DFT results

Calculations on an N vacancy near the interface of h-BN on monolayer WSe2 (1.9 Å into the h-BN from interface 1, at a site bonded to 3 B) with HSE06+D3(BJ) (remark: one site in one model; one charge is only metastable; includes a wider rearrangement of the stack; not converged with the cell's size; this method missed its lab check) yield an ε(0/-1) − E_VBM (monolayer WSe2) of 2.23 eV, an E_C − ε(0/-1) for monolayer WSe2 of -0.48 eV, a transition level above valence band of h-BN (0/-1) of 3.75 eV and a transition level below conduction band of h-BN (0/-1) of 1.78 eV. Calculations on an O vacancy with added 2 H near the interface of amorphous Al2O3 on monolayer WSe2 (1.7 Å into the amorphous Al2O3 from interface 1) with r²SCAN+rVV10 (remark: one site in one model; one charge is only metastable; includes a wider rearrangement of the stack; the same calculation in HSE06 missed its lab check) yield an ε(+1/0) − E_VBM (monolayer WSe2) of -0.10 eV.